Q: What does DFT-r2SCAN give for HfPt2Ag intermetallic (P4/mmm, #123)?
A: The unscreened intraband plasma energy is 5.08 eV, the lowest principal unscreened plasma frequency is 3.73 eV, the fraction of incident sunlight absorbed by an opaque specimen is 49 %, the T_vis of a 10 nm film is 17 %, the spectral extent of optical hyperbolicity is 0.16 eV and the mean imaginary dielectric constant ε₂ due to interband transitions at wavelengths of 800 to 2500 nm is 9.5.